## Ba2LaIr3O12 [R-3m]
r²SCAN results
abs(m_spin) on Ir (SOC): 0.63 μ_B

## UOs2Si2 [I4/mmm]
r²SCAN results
DOS at the Fermi level: 0.61 per eV per atom

## orthorhombic Y3Sc2Ag3 [Immm]
r²SCAN results
formation energy per atom: -0.2 eV/atom

## BaAu4In3 [P4/mmm]
r²SCAN results
imaginary part of the interband dielectric function at 0.5 eV: 44
imaginary part of the interband dielectric function at 0.75 eV: 54
imaginary part of the interband dielectric function at 1 eV: 49
imaginary part of the interband dielectric function at 1.25 eV: 48
imaginary part of the interband dielectric function at 1.5 eV: 39
imaginary part of the interband dielectric function at 2 eV: 17

## monoclinic Sr3MgSn3 [C2/m]
r²SCAN results
theoretical E_gap: 0.0 eV

## triclinic YMo16O44 [P1]
r2SCAN+U results
Bader volume averaged over Y sites: 12.6 Å3
Bader volume averaged over Mo sites: 10.6 Å3
Bader volume averaged over O sites: 16.7 Å3

## triclinic C7H13CoN12 [P-1]
HSE06 results
theoretical E_gap: 3.6 eV

## LaPd4Sb [Cmmm]
r²SCAN results
Sb quadrupolar coupling magnitude: 70.0 MHz
highest-frequency Sb NQR line: 19.6 MHz